Within HSE06, scandium at the silicon position next to a native carbon interstitial (Sc_Si–Cᵢ) in 4H-SiC (4H polytype, charge -2, spin 1/2, on the quasi-cubic site of Si, about Cs symmetry, nucleus: C with 4 Si at 1.87 to 1.90 Å, 3.04 Å from the atom with the most spin, mean of 2 alike) is found to have a ¹³C Fermi contact term a of 19.7 MHz, a dipolar part of the ¹³C hyperfine interaction, (A∥ − A_iso)/2 of 1.11 MHz, a spin-up minus spin-down electron count in the atom's Voronoi cell of 0.012 electrons, a s-projected spin magnetization within the atom's PAW sphere of 0.003 electrons and a net p-electron spin within the atom's projector augmented-wave sphere of 0.005 electrons.
Within DD-PBE0 on HSE06 geometries, a substitutional aluminum impurity next to a substitutional beryllium impurity (Al_C–Be_C) in C [#227] (charge 0, spin 1/2, about Cs symmetry, nucleus: C with 3 C at 1.51 to 1.58 Å, 1 Be at 1.64 Å and 1 Al at 2.17 Å, 4.11 Å from the atom with the most spin) is found to have a ¹³C Fermi contact term a of 9.06 MHz, a dipolar part of the ¹³C hyperfine interaction, (A∥ − A_iso)/2 of 4.39 MHz and a spin-up minus spin-down electron count in the atom's Voronoi cell of 0.032 electrons.